When hexagonal TiMoN$_{2}$ in P6$_{3}$/mmc is calculated with PBE, the DOS near E$_{F}$ (about ±0.2 eV) is 0.406 states/eV per atom. When monoclinic Pd$_{2}$Ni$_{3}$ in C2/m (without spin polarization) is calculated with PW91 (remark: doubtful: it includes the strain energy of another functional's geometry), the total energy minus that of the run with ferromagnetic starting moments is 77.44 meV per Ni atom. We ran PBEsol on Fe2CoPdB2 in Pma2 and found that its volume is 9.4 A^3/atom. We ran PBE on monoclinic K$_{6}$S$_{2}$HCl in C2 and found that its volume is 39.7 A^3/atom. We ran PBE on rhombohedral GaAlN$_{2}$ in R3m and found that its bulk modulus B is 182 GPa. We ran MACE-MPA-0 (machine-learned potential) on ZrSiTe in P4/nmm and found that its elastic modulus C$_{44}$ is 3.31 GPa, its ν$_{H}$ is 0.294, its v$_{L}$ (polycrystal) is 3.355 km/s, its transverse elastic wave velocity in the polycrystal is 1.813 km/s and its Debye temperature from elastic constants is 209.3 K. We ran PET-MAD-S 1.6 (machine-learned potential) on rhombohedral Si$_{4}$GeSn$_{3}$ in R3m and found that its G$_{H}$ is 31.01 GPa, its Young's modulus (Voigt–Reuss–Hill average) is 79.42 GPa, its elastic modulus C$_{11}$ is 100.5 GPa, its elastic modulus C$_{12}$ is 38.33 GPa, its elastic modulus C$_{13}$ is 35.56 GPa and its elastic modulus C$_{33}$ is 124.7 GPa. When tetragonal YRu$_{2}$Si$_{2}$ in I4/mmm is calculated with PET-OMat-S (machine-learned potential), the lowest optical-branch frequency at the BZ center (negative for an imaginary mode) is 135.3 1/cm.